compound; case; functional; remark; number of conduction-band electrons per donor
crystalline GaSb (F-43m) containing 6.25 Sn_Ga impurities per hundred Ga sites (1.1×10²¹ cm⁻³); periodic doping, neutral charge state, lattice vectors held at pristine r2SCAN+rVV10 values, SOC off; LAK on r2SCAN geometries; not checked against measurements; 1
Te-substituted AlP (F-43m, 1.56% Te occupancy on the P site, 3.8×10²⁰ cm⁻³); neutral dopants in a periodic supercell, undoped r2SCAN lattice parameters, without SOC; TASK on r2SCAN geometries; not checked against measurements; 1
InGaZnO4 (space group R3m) doped with 1.4×10²¹ cm⁻³ Ta on 11.1% of the Ga sites; gallium and zinc occupying different crystal layers, neutral dopant superlattice, r2SCAN cell parameters of the undoped host, site symmetry m (C_s), SOC excluded; HSE06 on r2SCAN geometries; "not checked against measurements; another form is close in energy, and other methods may prefer it"; 2
In2O3 (cubic, Ia-3) with 4.17% Br occupancy of the O sublattice (1.9×10²¹ cm⁻³); neutral dopants in a periodic supercell, undoped r2SCAN lattice parameters, without SOC; DFT-r2SCAN; not checked against measurements; 1